First-principles data

## RhNbO₄(001) surface (P2/c), 10.2 Å thick
PBEsol results
ionisation energy: 5.85 eV

## IrPdGe (P4/nmm), (100) surface, 9.6 Å film
PBEsol results
calculated band gap: 0.00 eV

## Fe₆Co(110) surface (I4/mmm), 7.9 Å thick
r²SCAN results
WF: 4.92 eV

## Ta5WC6 (C2/m)
r²SCAN results
formation energy per atom: -0.58 eV/atom